Q: What does RPBE//rev-vdW-DF2 give for the SiH₃F adsorbate on Mo(321) (remark: the same calculation in rev-vdW-DF2 missed its lab check; some starts fell apart, so it may be short-lived)?
A: The adsorption energy ΔE_ads (exothermic negative) is -1.73 eV and the formation energy relative to HF(g), SiH₄(g) and H₂(g) is -2.71 eV.

Task: estimate the rev-vdW-DF2 result for Al(CH₃)₃ on Al-terminated theta-phase CuAl₂(001) with a preadsorbed CH₃ density of 4.1 × 10¹⁴ cm⁻² (slab area 1.46 × 10⁻¹⁴ cm² per cell) (remark: this method missed its lab check on clean surfaces; the surface itself rearranges).
Answer: adsorption energy ΔE_ads (exothermic negative) -1.03 eV and ΔE_ads relative to the clean surface (positive = weaker adsorption) -0.05 eV

Task: estimate the rev-vdW-DF2//r2SCAN+rVV10 result for hexamethyldisiloxane adsorbed on α-cristobalite SiO2(101) with 4.9 single silanols per nm² (associative (non-dissociative) adsorption at 0.61 nm⁻²) (remark: the same calculation in r2SCAN+rVV10 missed its lab check).
Answer: adsorbate binding energy E_b (more negative = stronger binding) -0.77 eV

Q: What does optB88-vdW//rev-vdW-DF2 give for H₂ on the Sc/Si-terminated ScSi(010) surface (c < a < b setting) (remark: the same calculation in rev-vdW-DF2 missed its lab check)?
A: The adsorption energy ΔE_ads (exothermic negative) is -0.22 eV.

Task: estimate the RPA+rSE@PBEsol//r2SCAN+rVV10 result for SiH2Cl2 adsorbed on hydroxylated monoclinic ZrO2(-111), with 4.5 bridging OH per nm² (coverage 0.75 per nm², intact) (remark: not checked against measurements; at best metastable, as a reacted form is lower in r2SCAN+rVV10; a bond of the surface opens).
Answer: adsorbate binding energy E_b (more negative = stronger binding) -1.59 eV

Q: What does optB88-vdW//rev-vdW-DF2 give for EtCpH adsorbed on the Ru(101̄1) surface (EtCpH: 1-ethylcyclopentadiene) (remark: the same calculation in rev-vdW-DF2 missed its lab check)?
A: The adsorption energy ΔE_ads (exothermic negative) is -2.65 eV and the ΔE_form (ref. CH₄(g) and H₂(g)) is 4.43 eV.

Task: estimate the RPBE//rev-vdW-DF2 result for atomic Br adsorbed on Si/Ti-terminated C54-TiSi2(131) (axes a < b < c) (remark: the same calculation in rev-vdW-DF2 missed its lab check).
Answer: adsorption energy ΔE_ads (exothermic negative) -3.31 eV and ΔE_form (ref. HBr(g) and H₂(g)) -1.72 eV

Q: What does vdW-DF2 give for Hf(OMe)4 adsorbed on bare Co(0001) (associative (non-dissociative) adsorption at 0.68 nm⁻²) (remark: the same calculation in r2SCAN+rVV10 missed its lab check; counts from the monomer, though the vapour can be largely dimers)?
A: The adsorbate binding energy E_b (more negative = stronger binding) is -0.79 eV.

Q: What does RPBE//rev-vdW-DF2 give for atomic Cl adsorbed on Si-terminated CoSi2(111) precovered with 16.1 Si per nm² (slab area 1.12 × 10⁻¹⁴ cm² per cell) (remark: the same calculation in rev-vdW-DF2 missed its lab check on clean surfaces)?
A: The adsorption energy ΔE_ads (exothermic negative) is -3.16 eV and the ΔE_ads relative to the clean surface (positive = weaker adsorption) is -0.41 eV.

Q: What does vdW-DF2 give for SiMe3(NHSiMe3) adsorbed on bare TiN(100) (associative (non-dissociative) adsorption at 0.86 nm⁻²) (remark: the same calculation in r2SCAN+rVV10 missed its lab check)?
A: The adsorbate binding energy E_b (more negative = stronger binding) is -0.65 eV.

Q: What does RPBE-D3//r2SCAN+rVV10 give for Cl2 adsorbed on Si(100)-(2×1), with one NH2 and one H on each dimer, and every NH2 on the same side of the row (coverage 0.85 per nm², intact) (remark: not checked against measurements; at best metastable, as a reacted form is lower in r2SCAN+rVV10)?
A: The adsorbate binding energy E_b (more negative = stronger binding) is -0.63 eV.

Q: What does RPBE//rev-vdW-DF2 give for the MoF₅ adsorbate on a tetragonal MoSi₂(112) slab with Si termination and a pre-existing Si adlayer of 16.9 atoms/nm² (slab area 1.24 × 10⁻¹⁴ cm² per cell) (remark: the same calculation in rev-vdW-DF2 missed its lab check on clean surfaces; the surface itself rearranges; the layer rearranges into a lower form than its reference; an adsorbed state may be short-lived; a ligand has nearly left the adsorbed molecule; the layer has a lower arrangement that the search missed)?
A: The adsorption energy ΔE_ads (exothermic negative) is -0.94 eV and the ΔE_ads relative to the clean surface (positive = weaker adsorption) is 0.80 eV.